Computed values

hybrid DFT (HSE06) gives carbon-site aluminum (Al_C) in 4H-silicon carbide in P6₃mc (h configuration on the C sublattice, M(q = +1) = 2 μ_B, M(q = 0) = 1 μ_B) (remark: the same atoms are lower as another defect; the spin is unsure) a (+/0) donor level above the valence band of 1.34 eV and a (+/0) donor level below the conduction band of 1.80 eV.
DFT (r2SCAN) gives gallium-site beryllium (Be_Ga) in β-gallium oxide (at the Ga site with 4 O neighbors (average distance 1.84 Å), spin moment 2 μB in the +1 charge state and 1 μB in the 0 charge state) (remark: the same atoms are lower as another defect; one charge would lose its carrier to a band; this method missed its lab check) a (+/0) donor level above the valence band of -0.10 eV and a (+/0) donor level below the conduction band of 3.12 eV.
hybrid DFT (HSE06) predicts that aluminum-site vanadium in α-alumina (spin-polarized, total moment 0 μB at charge state +2 and 1 μB at charge state +1) has a (2+/+) double donor level above the valence band of 1.38 eV and a (2+/+) double donor level below the conduction band of 6.74 eV.
G₀W₀@r2SCAN + r2SCAN+rVV10 relaxation energies predicts that interstitial Pd in cristobalite-like GeSe2 in I-42d (remark: a lower state may be missing; less sure for a partly filled d or f shell; a charge may not be stable; not converged with the cell's size; not checked against measurements) has a (2+/+) double donor level above the valence band of 0.11 eV.
DFT (r2SCAN) predicts that the nitrogen-nitrogen pair (N_O–N_O) in baddeleyite-type hafnium oxide (3-fold Hf-coordinated O site (mean distance 2.08 Å) and 3-fold Hf-coordinated O site (mean distance 2.08 Å), total magnetic moment 0 μB for q = 0 and 1 μB for q = -1, metastable configuration for q = -1) (remark: it has rearranged away from the named sites; one charge is never the lowest (negative U); this method missed its lab check) has a (0/-) acceptor level above the valence band of 4.15 eV and a (0/-) acceptor level below the conduction band of 0.44 eV.
DD-r2SCAN predicts that Os on Zn's site in wurtzite ZnO in P63mc (in its lowest form at each charge) (remark: not checked against measurements) has a (3+/2+) triple donor level above the valence band of 1.26 eV, a linear pressure coefficient of ε(+3/+2) − E_VBM of -38 meV/GPa and a pressure coefficient of the energy separation from the (+3/+2) level up to the CBM of 53 meV/GPa.
hybrid DFT (HSE06) predicts that Ge on Si's site next to P on Si's site in beta-Si3N4 in P63/m (net spin 1 μB at charge 0 and 0 μB at charge -1, in a metastable form at charge -1) (remark: one charge is never the lowest (negative U)) has a (0/-) acceptor level above the valence band of 4.30 eV and a (0/-) acceptor level below the conduction band of 1.47 eV.
r2SCAN with HSE06 band edges gives lithium-site bismuth (Bi_Li) in ferroelectric lithium tantalate in R3c (remark: spin-orbit coupling matters here, and is left out; an unsure finite-size correction; the host's gap is unsure) a (4+/2+) transition level above the valence band of 1.70 eV and a (4+/2+) transition level below the conduction band of 3.74 eV.
DD-r2SCAN gives the fluorine-germanium pair (F_N–Ge_Ga) in wurtzite gallium nitride in P6₃mc (spin-polarized, total moment 1 μB at charge state +2 and 0 μB at charge state +1) (remark: one charge is never the lowest (negative U); the pair isn't bound at some charges) a (2+/+) double donor level above the valence band of 1.69 eV and a (2+/+) double donor level below the conduction band of 2.00 eV.
DFT (r2SCAN) gives a missing fluorine atom (V_F) in fluorite calcium fluoride (spin-polarized, total moment 1 μB at charge state 0 and 0 μB at charge state -1) (remark: this method missed its lab check) a (0/-) acceptor level above the valence band of 7.49 eV and a (0/-) acceptor level below the conduction band of 0.54 eV.
DFT (r2SCAN) gives an added Ru atom in a-La₂O₃ (mean over the most stable site of each cell) (remark: not checked against measurements; a learned potential made the glass) a (4+/3+) transition level above the valence band of 0.97 eV.
DD-r2SCAN predicts that the bismuth-silicon pair (Bi_Si–Siᵢ) in diamond cubic silicon (spin state with total moment 0 μB for defect charge +1 and 1 μB for defect charge 0, metastable form of the defect at charge 0) has a (+/0) donor level above the valence band of 0.90 eV and a (+/0) donor level below the conduction band of 0.24 eV.
r2SCAN+rVV10 predicts that an adatom of Cl on free-standing monolayer MoS2 (2H) under 4% biaxial tension (remark: such values missed their lab check) has a (+/0) donor level above the valence band of 0.12 eV, a (+/0) donor level below the conduction band of 0.76 eV, an ε(+1/0) vs. vacuum of -5.78 eV, a (0/-) acceptor level above the valence band of 0.87 eV, a (0/-) acceptor level below the conduction band of 0.01 eV and an ε(0/-1) vs. vacuum of -5.03 eV.
r2SCAN with HSE06 band edges gives germanium-site platinum (Pt_Ge) in quartz-type germanium dioxide (remark: spin-orbit coupling matters here, and is left out; less sure for a partly filled d or f shell; a charge may not be stable; an unsure finite-size correction; the host's gap may be too narrow) a (2-/3-) triple acceptor level above the valence band of 5.24 eV and a (2-/3-) triple acceptor level below the conduction band of 0.24 eV.
r2SCAN+rVV10 with HSE06 band edges predicts that a palladium interstitial (Pdᵢ) in cubic ordered Mg₀.₇₅Cd₀.₂₅Te in P4̄3m (atomically ordered alloy) (remark: a lower state may be missing; spin-orbit coupling matters here, and is left out; less sure for a partly filled d or f shell; the host's gap may be too narrow) has a (+/0) donor level above the valence band of 0.57 eV and a (+/0) donor level below the conduction band of 2.18 eV.
r2SCAN+rVV10 on r2SCAN geometries gives an interstitial metal atom, Pb, in a-SiN:H with hydrogen concentration of 20 at.% (mean over the most stable site of each cell) (remark: not checked against measurements; the glass is a bond-switching model; the guest binds to a flaw of the glass in some cells) a (2+/0) transition level above the valence band of 1.66 eV.
hybrid DFT (HSE06) predicts that tellurium-site barium (Ba_Te) in paratellurite (tellurium dioxide) (remark: the host's gap may be too narrow) has a (0/2-) transition level above the valence band of 1.30 eV and a (0/2-) transition level below the conduction band of 2.89 eV.
hybrid DFT (HSE06) gives interstitial O in amorphous InGaZnO4 (cooled at 3 K/ps) (at a site where it rests at charge 0 as a peroxide ion, with O bonded to Zn at 2.08 Å, Ga at 2.20 Å, Zn at 2.21 Å, and O bonded to Ga at 1.93 Å, In at 2.20 Å) (remark: a learned potential made the glass; not checked against measurements, and a related check on crystals missed; one site in one model; includes a lasting rearrangement of the glass) a (0/2-) transition level above the valence band of 1.43 eV.
DD-r2SCAN gives the sulfur-sodium pair (S_O–Naᵢ) in quartz (silica) in P3₂21 (ground-state configuration in each charge state) (remark: not checked against measurements) a (0/-) acceptor level above the valence band of 7.46 eV.
PBEsol on r2SCAN geometries gives an added La atom in a-Al₃O₃N (mean over the most stable site of each cell) (remark: not checked against measurements; a learned potential made the glass) a (3+/+) transition level above the valence band of 2.20 eV.
hybrid DFT (HSE06) gives a single F atom adsorbed on a free-standing 2H-WS₂ monolayer at +2% biaxial strain (remark: such values missed their lab check) a (+/0) donor level above the valence band of 0.62 eV, a (+/0) donor level below the conduction band of 1.25 eV, an ε(+1/0) vs. vacuum of -5.40 eV, a (0/-) acceptor level above the valence band of 1.19 eV, a (0/-) acceptor level below the conduction band of 0.69 eV and an ε(0/-1) vs. vacuum of -4.84 eV.
r2SCAN with HSE06 band edges predicts that an iron interstitial (Feᵢ) in orthorhombic Si₂CN₄ (silicon carbodiimide nitride) in Aea2 (remark: a lower state may be missing; less sure for a partly filled d or f shell; an unsure finite-size correction; the carriers may be the host's own; a charge may not be stable; the host's gap may be too narrow) has a (2-/3-) triple acceptor level above the valence band of 5.43 eV and a (2-/3-) triple acceptor level below the conduction band of 0.35 eV.
hybrid DFT (HSE06) gives hafnium-site gold (Au_Hf) in zircon-type hafnium silicate (remark: spin-orbit coupling matters here, and is left out; less sure for a partly filled d or f shell; a charge may not be stable; the host's gap may be too narrow) a (+/0) donor level above the valence band of 0.70 eV and a (+/0) donor level below the conduction band of 6.55 eV.
HISS gives the sulfur-tin pair (S_Ge–Sn_Ge) in diamond-cubic germanium in Fd3̄m (spin-polarized, total moment 0 μB at charge state +2 and 1 μB at charge state +1) (remark: this method missed its lab check) a (2+/+) double donor level above the valence band of 0.54 eV and a (2+/+) double donor level below the conduction band of 0.53 eV.
r2SCAN+rVV10 gives Ag-for-N substitution in a suspended h-BN monolayer (remark: such values missed their lab check) a (2+/+) double donor level above the valence band of -1.15 eV, an ε(+2/+1) vs. vacuum of -7.19 eV, a (+/0) donor level above the valence band of 1.02 eV, an ε(+1/0) vs. vacuum of -5.02 eV, a (0/-) acceptor level above the valence band of 4.57 eV and an ε(0/-1) vs. vacuum of -1.47 eV.
dielectric-dependent range-separated hybrid r2SCAN predicts that one Ni adatom on unsupported puckered single-layer GeSe (remark: an unsure charge correction; such values missed their lab check) has a (-/2-) double acceptor level above the valence band of 1.97 eV, a (-/2-) double acceptor level below the conduction band of 0.68 eV and an ε(-1/-2) vs. vacuum of -3.54 eV.
r2SCAN with HSE06 band edges gives aluminum-site molybdenum (Mo_Al) in rhombohedral lanthanum aluminate (remark: less sure for a partly filled d or f shell; r2SCAN misplaces the host's 4f levels; the host's gap may be too narrow) a (3+/2+) triple donor level above the valence band of 2.35 eV, a (3+/2+) triple donor level below the conduction band of 2.97 eV, a (2+/+) double donor level above the valence band of 2.85 eV, a (2+/+) double donor level below the conduction band of 2.47 eV, a (+/0) donor level above the valence band of 3.39 eV and a (+/0) donor level below the conduction band of 1.93 eV.
DD-r2SCAN gives zirconium-site iron (Fe_Zr) in baddeleyite (zirconia) (spin-polarized, total moment 4 μB at charge state 0 and 5 μB at charge state -1) (remark: the spin is unsure) a (0/-) acceptor level above the valence band of 0.99 eV and a (0/-) acceptor level below the conduction band of 5.02 eV.
r2SCAN with HSE06 band edges predicts that W on Hf's site in HfZrO4 in Cmmm (remark: spin-orbit coupling matters here, and is left out; less sure for a partly filled d or f shell; a charge may not be stable; the carriers may be the host's own; the host's gap may be too narrow) has a (-/3-) transition level above the valence band of 5.13 eV and a (-/3-) transition level below the conduction band of 0.17 eV.
r2SCAN with HSE06 band edges gives zinc-site nickel (Ni_Zn) in cubic ordered ZnSe₀.₂₅S₀.₇₅ in P4̄3m (atomically ordered alloy) (remark: less sure for a partly filled d or f shell; the host's gap may be too narrow; this method missed its lab check) a (+/0) donor level above the valence band of 0.42 eV, a (+/0) donor level below the conduction band of 2.61 eV, a (0/-) acceptor level above the valence band of 2.10 eV and a (0/-) acceptor level below the conduction band of 0.93 eV.
HISS predicts that titanium-site copper (Cu_Ti) in anatase titanium dioxide in I4₁/amd (spin-polarized, total moment 4 μB at charge state +1 and 3 μB at charge state 0) (remark: the same atoms are lower as another defect; the host itself traps this carrier about as well; this method missed its lab check) has a (+/0) donor level above the valence band of 1.35 eV and a (+/0) donor level below the conduction band of 3.11 eV.
G₀W₀@r2SCAN + r2SCAN relaxation energies gives aluminum-site rhenium (Re_Al) in magnesium aluminate spinel (remark: spin-orbit coupling matters here, and is left out; less sure for a partly filled d or f shell; the host's gap may be too narrow; not converged with the cell's size; not checked against measurements) a (-/2-) double acceptor level above the valence band of 7.75 eV.